{"formula": "AlF3(s)", "sg": "R-3c", "case": "etch reaction AlF3(s) + 2 CH3SH(g) → AlF(SCH3)2(g) + 2 HF(g)", "xc": "r²SCAN+rVV10", "ΔE_overall per atom removed [eV]": 4.92}
{"formula": "chlorinated (-111)-oriented slab of monoclinic HfO2 with 9.2 × 10¹⁴ chlorine atoms per cm²", "case": "reaction Hf* + 4 Cl* + 2 pyridine(g) → Hf vacancy + HfCl4(py)2(g) (py = pyridine) at a top Hf atom (originally bonded to 4 O and 3 Cl), periodic surface cell, 1.31 nm² in area", "xc": "rev-vdW-DF2//r²SCAN+rVV10", "remark": "not checked against measurements; includes the strain of a crowded layer; may include a rearrangement of the surface", "ΔE_overall per atom removed [eV]": -1.11}
{"formula": "surface-fluorinated α-Al2O3(0001), 10.2 F nm⁻²", "case": "reaction Al* + 3 F* + HI(g) → Al vacancy + AlF2I(g) + HF(g) at a top Al atom (originally bonded to 3 F and 3 O), rebuilt surface, 1.37 nm² simulation cell", "xc": "ωB97M-V//r²SCAN+rVV10", "remark": "r2SCAN+rVV10 missed its lab check on which materials etch; the starting site has a lower form; the surface has many rebuilt forms, and lower ones may exist", "ΔE_overall per atom removed [eV]": 4.90}
{"formula": "ZrF4(s)", "sg": "C2/c", "case": "etch reaction ZrF4(s) + 3 H(Me2amd)(g) → ZrF(Me2amd)3(g) + 3 HF(g) (Me2amd = N,N'-dimethylacetamidinate)", "xc": "ωB97M-V//r²SCAN+rVV10", "remark": "only r2SCAN+rVV10 has a lab check's verdict", "ΔE_overall per atom removed [eV]": 3.92}
{"formula": "β-ZrF4(100) with one added ZrF4 unit", "case": "reaction Zr* + 4 F* + 2 pyridine(g) → ZrF4(py)2(g) (py = pyridine) at the added Zr atom (originally bonded to 6 F), periodic surface cell, 1.54 nm² in area", "xc": "rev-vdW-DF2//r²SCAN+rVV10", "remark": "not checked against measurements", "ΔE_overall per atom removed [eV]": -0.57}